{"compound": "hydroxylated m-HfO₂(1̄11) slab with 2.3 singly coordinated and 2.3 bridge-bonded OH groups per nm² of surface", "system": "Cl atom (in Cl3Hf; bonded to Hf, and to Hf of the surface; Cl-Hf 2.50 Å, Cl-surface Hf 2.69 Å) of the adsorbed product of the step O-H* + HfCl4 → O-HfCl3* + HCl, adsorption density 0.76 nm⁻²", "method": "r2SCAN+rVV10", "remark": "the product may have lower forms", "height above the adsorbate-free surface's top heavy atom [Å]": 1.0}
{"compound": "zinc-blende GaAs", "system": "Ir replacing Ga", "method": "DD-RSH-CAM", "distance from the Ir atom to its nearest neighbour, As (charge -1) [Å]": 2.36, "displacement of the Ir atom from the lattice site (charge -1) [Å]": 0.19, "distance from the Ir atom to its nearest neighbour, As (charge -2) [Å]": 2.35, "displacement of the Ir atom from the lattice site (charge -2) [Å]": 0.24}
{"compound": "the reaction Mo(CH2CHCHCH2)3(g) + 8 O3(g) → Mo(s) + 12 CO2(g) + 9 H2(g)", "method": "CCSD(T) with measured sublimation enthalpies", "reaction enthalpy at 298 K [eV]": -64.69}
{"compound": "reaction Al(CH2CHCH2)(N(CH3)2)2* → Al(N(CH3)2)2* + CH2CHCH2* on Al/Ir-terminated IrAl(110)", "method": "r2SCAN+rVV10//rev-vdW-DF2", "remark": "this method puts whole depositions too far uphill", "reaction energy (each species adsorbed separately) [eV]": -0.79}
{"compound": "Nb", "space_group": "Im-3m", "system": "free-standing 2.97 nm thick (111) film, 31 atomic layers, 300 K, current along [10-1]", "method": "r2SCAN", "remark": "not checked against measurements; a slightly lower magnetic state may exist", "ballistic conductance per width (Fermi level shifted by -0.2 eV) [G₀/nm]": 34.3, "ballistic conductance per width (Fermi level shifted by -0.1 eV) [G₀/nm]": 31.0, "ballistic conductance per width (Fermi level shifted by +0.1 eV) [G₀/nm]": 27.1, "ballistic conductance per width (Fermi level shifted by +0.2 eV) [G₀/nm]": 24.2}
{"compound": "clean Ru(0001)", "system": "reaction [C2H5S]* + HfCl4 → Cl* + [C2H5S]HfCl3 at a full inhibitor layer of diethyl disulfide (bound by Et2S2 → 2 C2H5S*; 2.5 per nm²), 1.57 nm² supercell", "method": "rev-vdW-DF2//r2SCAN+rVV10", "remark": "not checked against measurements", "reaction energy (from the separated reactants to the separated products) [eV]": 1.19}
{"compound": "O-site N dopant in amorphous InGaZnO (In/Ga/Zn = 1/1/2)", "system": "O site with initial bond lengths O–Zn = 1.94 and 2.00 Å, O–In = 2.12 Å, O–Ga = 2.14 Å", "method": "HSE06", "remark": "a learned potential made the glass; not checked against measurements, and a related check on crystals missed; a single hole may be bound too weakly; one site in one model", "transition level below conduction band (+1/0) [eV]": 1.34, "transition level below conduction band (0/-1) [eV]": 1.32, "transition level above valence band (+1/0) [eV]": 1.22, "transition level above valence band (0/-1) [eV]": 1.24}
{"compound": "gas-phase reaction ScCl3(PH3) → ScCl3 + PH3", "method": "PBE0-D3(BJ)", "remark": "not checked against measurements", "bond dissociation enthalpy at 298 K [kJ/mol]": 92.1, "reaction entropy at 298 K and 1 bar [J/(mol K)]": 134}
{"compound": "amorphous In-Ga oxide (In:Ga = 1:2)", "system": "O atom (neighbours Ga at 1.89 Å (which has 4 O), Ga at 1.90 Å (5 O), In at 2.11 Å (5 O); 2.44 Å from the defect) at interstitial H (charge 0; as H on metal; nearest metals Ga at 2.1 Å, Ga at 2.5 Å, In at 2.5 Å, Ga at 2.6 Å and Ga at 3.1 Å)", "method": "HSE06 on r2SCAN geometries", "remark": "a learned potential made the glass; this form is never the stable one in HSE06", "net s spin on the atom (in its PAW sphere) [electrons]": 0.003, "net p spin on the atom (in its PAW sphere) [electrons]": 0.056}
{"compound": "elementary step SiF₃I* + * → SiF₃* + I* on TaSi₂(101̄2) with Si termination", "method": "rev-vdW-DF2", "Si-I distance in the transition state (breaking bond) [Å]": 2.58, "magnitude of the transition state's imaginary frequency (rigid slab) [cm-1]": 64, "net Bader charge on the adsorbate in the transition state [e]": -0.17, "zero-point correction to the forward barrier [eV]": -0.02}
{"compound": "the gas-phase dissociative electron attachment e⁻ + NbOF3 → NbF3 + O⁻", "method": "CCSD(T)//ωB97X-D3(BJ)", "remark": "not checked against measurements; some of this molecule's thresholds have a large triples correction; a ground state's spin is unsure", "thermochemical threshold energy at 0 K [eV]": 6.49}
{"compound": "gas-phase silylation Rh(acac)(cod) + SiH4 → Rh(SiH3)(cod) + Hacac", "system": "Hacac: acetylacetone (enol), acac: acetylacetonate, cod: 1,5-cyclooctadiene", "method": "ωB97X-D3(BJ)", "transition-state entropy at 298 K and 1 bar (relative to the separated reactants, singlet path, step 1 of 2) [J/(mol K)]": -147.3, "zero-point contribution to the transition-state enthalpy (relative to the separated reactants, singlet path, step 1 of 2) [kJ/mol]": 7.7}
{"compound": "[Si(C₃H₂O₄)(OH)₄]2- in aqueous media", "system": "trigonal bipyramidal, singlet, ligand bound by 1 carboxyl O; ligand, in any protonation state: malonate", "method": "B3LYP-D4/C-PCM with no outer waters", "O-H bond length of the most positive H [Å]": 0.968, "zero-point energy [kJ/mol]": 295.2, "coordination number of Si": 5}
{"compound": "gas-phase dissociation Si(OMe)2(OtBu)⁺ → Si(OMe)2 + OtBu⁺ (rearranged)", "method": "ωB97M-V//ωB97X-D3(BJ)", "remark": "not checked against measurements", "dissociation energy at 0 K [eV]": 2.85}
{"compound": "4H-SiC", "system": "As–C defect pair (As_Si–Cᵢ), 4H polytype, charge 0, spin 1/2, on the hexagonal site of Si, about Cs symmetry, nucleus: As with 4 C at 1.77 to 1.93 Å, part of the defect, 1.77 Å from the atom with the most spin", "method": "r2SCAN on HSE06 geometries", "quadrupole coupling eQVzz/h of ⁷⁵As [MHz]": -106, "net spin on the atom (in its Voronoi cell) [electrons]": 0.013}
{"compound": "single Hf atom on freestanding 1T-ZrS₂ monolayer with one S vacancy in the top S layer", "method": "r2SCAN+rVV10", "remark": "not checked against measurements; may not be converged; a trap on the path costs more to leave; assumes that the spin changes freely", "barrier to pass through the sheet from where it lands (from above) [eV]": 1.30, "barrier to pass through the sheet from where it lands (from below) [eV]": 1.99}